Computed values

r2SCAN+rVV10, for the best-conducting or the mean polarisation run on CsCu3S3 in P-62m finished: photon energy at which the interband ε_2 reaches 1 for the best-conducting or the mean polarization = 0.43 eV, energy ħω_pl of the lowest plasma resonance (highest-conductivity or mean polarisation) = 2.44 eV
r2SCAN+rVV10, for the best-conducting or the mean polarisation run on CaAs in P63/mmc finished: photon energy at which the interband ε_2 reaches 1 for the best-conducting or the mean polarization = 2.05 eV
r2SCAN, for the best-conducting or the mean polarisation run on NbBr2F in C2/m, No. 12 finished: photon energy at which the interband ε_2 reaches 1 for the best-conducting or the mean polarization = 4.63 eV, energy ħω_pl of the lowest plasma resonance (highest-conductivity or mean polarisation) = 1.49 eV
r2SCAN, for the best-conducting or the mean polarisation run on TlBa2TeO6 in C2/m finished: photon energy at which the interband ε_2 reaches 1 for the best-conducting or the mean polarization = 1.99 eV, energy ħω_pl of the lowest plasma resonance (highest-conductivity or mean polarisation) = 1.23 eV
r2SCAN+rVV10, for the best-conducting or the mean polarisation run on BiO in R-3m, No. 166 finished: photon energy at which the interband ε_2 reaches 1 for the best-conducting or the mean polarization = 1.20 eV, energy ħω_pl of the lowest plasma resonance (highest-conductivity or mean polarisation) = 9.66 eV
r2SCAN+rVV10, for the best-conducting or the mean polarisation run on AcTeSe in Immm, No. 71 finished: photon energy at which the interband ε_2 reaches 1 for the best-conducting or the mean polarization = 0.42 eV, energy ħω_pl of the lowest plasma resonance (highest-conductivity or mean polarisation) = 2.26 eV
r2SCAN, for the best-conducting or the mean polarisation run on SrCaPb in P63/mmc finished: photon energy at which the interband ε_2 reaches 1 for the best-conducting or the mean polarization = 0.52 eV
r2SCAN+rVV10, for the best-conducting or the mean polarisation run on Na5SbF4 in P-3m1, No. 164 finished: photon energy at which the interband ε_2 reaches 1 for the best-conducting or the mean polarization = 1.88 eV, energy ħω_pl of the lowest plasma resonance (highest-conductivity or mean polarisation) = 1.86 eV
r2SCAN+rVV10, for the best-conducting or the mean polarisation run on KBr2 in I4/mmm finished: photon energy at which the interband ε_2 reaches 1 for the best-conducting or the mean polarization = 7.04 eV, energy ħω_pl of the lowest plasma resonance (highest-conductivity or mean polarisation) = 4.41 eV
r2SCAN, for the best-conducting or the mean polarisation run on Li3CuCl2 in P4/nmm, No. 129 finished: photon energy at which the interband ε_2 reaches 1 for the best-conducting or the mean polarization = 0.67 eV
r2SCAN+rVV10, for the best-conducting or the mean polarisation run on NaLi3N in R3m, No. 160 finished: photon energy at which the interband ε_2 reaches 1 for the best-conducting or the mean polarization = 1.68 eV, energy ħω_pl of the lowest plasma resonance (highest-conductivity or mean polarisation) = 1.33 eV
r2SCAN, for the best-conducting or the mean polarisation run on BaGaSn in P3m1, No. 156 finished: photon energy at which the interband ε_2 reaches 1 for the best-conducting or the mean polarization = 0.38 eV, energy ħω_pl of the lowest plasma resonance (highest-conductivity or mean polarisation) = 10.69 eV